{"formula": "orthorhombic beryllium silicon nitride", "xc": "LDA", "remark": "doubtful: it includes the strain energy of another functional's geometry", "formation energy per atom [eV per atom]": -1.58}
{"formula": "CaFeO3", "sg": "Pnma", "case": "(100) surface, 5.3 Å film", "xc": "PBEsol", "theoretical band-gap energy [eV]": 0.26}
{"formula": "Ag7Cu2 (10-11) surface", "sg": "R-3", "case": "film 8.3 angstroms in thickness", "xc": "r2SCAN", "E_vac − EF [eV]": 4.10}
{"formula": "Ba2InO3Br", "sg": "P4/nmm", "case": "(100) surface, 6.4 Å film", "xc": "HSE06", "theoretical direct band gap [eV]": 2.488}
{"formula": "Rb2NiF5", "sg": "P4/mmm", "xc": "PBEsol", "DOS within ~0.4 eV of EF [states/eV per atom]": 0.214}
{"formula": "NbPt2 (100) surface", "sg": "Immm", "case": "film 4.2 angstroms in thickness", "xc": "HSE03+SOC", "E_vac − EF [eV]": 4.81}
{"formula": "VRu3", "sg": "P63/mmc", "xc": "r2SCAN+SOC", "formation energy per atom [eV per atom]": -0.12}
{"formula": "ordered CdSe0.2Te0.8", "sg": "I-4m2", "case": "arsenic-for-tellurium substitution (site 2 of 2), site fraction 1/12", "xc": "HSE06", "theoretical HOMO-LUMO gap [eV]": 0.000}
{"formula": "HfNb2CN2", "sg": "I4mm", "xc": "HISS", "DOS within ~0.2 eV of EF [states/eV per atom]": 0.222}
{"formula": "LuRhSn (10-10) surface", "sg": "P-62m", "case": "film 13.0 angstroms in thickness", "xc": "HSE06", "E_vac − EF [eV]": 3.90}
{"formula": "TaSn2", "sg": "I4/mcm", "case": "neutral tantalum-on-tin antisite, 24-site supercell", "xc": "HSEsol", "DOS within ~0.4 eV of EF [states/eV per atom]": 0.367}
{"formula": "Cu2InSn", "sg": "Pmmn", "case": "(001) surface, 7.1 Å film", "xc": "HSE06", "E_vac − EF [eV]": 3.83}
{"formula": "SrBeSbH", "sg": "P3m1", "case": "neutral interstitial beryllium, 72-site supercell", "xc": "r2SCAN", "remark": "doubtful: the moment doesn't fit the electron count, so bands are partly filled on this k-mesh", "net spin magnetisation per cell [Bohr magnetons]": 0.957, "largest atomic spin magnetic moment [Bohr magnetons]": 0.199}
{"formula": "Cs2AgCuBr6", "sg": "I4/mmm", "case": "Ba substituting for Cs, 25% Ba", "xc": "HSE06", "remark": "doubtful", "theoretical widest band gap in the vicinity of the Fermi level [eV]": 2.293, "net spin magnetisation per cell [Bohr magnetons]": 0.499, "largest atomic spin magnetic moment [Bohr magnetons]": 0.053}
{"formula": "Sr2Ir2Si (010) surface", "sg": "C2/c", "case": "film 9.2 angstroms in thickness", "xc": "r2SCAN", "DOS within ~0.2 eV of EF [states/eV per atom]": 0.601}
{"formula": "Ga7P4As2Sb", "sg": "R3m", "case": "magnesium-for-gallium substitution (site 3 of 7), site fraction 1/21", "xc": "PBEsol", "remark": "doubtful: it relaxed to a cell whose proportions differ from the given one's by over 8%", "theoretical HOMO-LUMO gap [eV]": 0.000}
{"formula": "LaYAgZn (110) surface", "sg": "F-43m", "case": "film 12.9 angstroms in thickness", "xc": "PBEsol", "surface energy [J m-2]": 0.97}
{"formula": "Ti4Ir7Ge6", "sg": "Im-3m", "xc": "r2SCAN", "a-axis length [Å]": 8.018}
{"formula": "ordered InP0.75As0.25", "sg": "P3m1", "case": "neutral phosphorus-on-arsenic antisite, pure-element reservoirs, 32-atom supercell", "xc": "AM05", "remark": "doubtful: it includes the strain energy of another functional's geometry", "E_form [eV]": -0.03}
{"formula": "ordered Cd0.5Zn0.5In2O4", "sg": "R3m", "case": "neutral zinc vacancy, 56-site supercell", "xc": "LDA", "net spin magnetisation per cell [Bohr magnetons]": 2, "largest atomic spin magnetic moment [Bohr magnetons]": 0.112}
{"formula": "GdTl9Te6", "sg": "I4/m", "case": "cadmium-for-thallium substitution (9-fold site), site fraction 1/18", "xc": "PET-OMat-S (machine-learned potential)", "ΔE_sub [eV]": 0.50}
{"formula": "V2Pt3S3Se7", "case": "two-dimensional crystal", "xc": "r2SCAN", "remark": "doubtful", "ionization potential [eV]": 5.42}
{"formula": "Ni5Si (001) surface", "sg": "Pmmn", "case": "film 9.8 angstroms in thickness", "xc": "MS-PBEl", "DOS within ~0.2 eV of EF [states/eV per atom]": 0.836, "spin polarisation near the Fermi level [%]": -37.85, "largest atomic spin magnetic moment [Bohr magnetons]": 0.669}
{"formula": "HfTiSi", "sg": "P4/nmm", "case": "(101) surface, 9.9 Å film", "xc": "rev-vdW-DF2", "E_vac − EF [eV]": 3.44}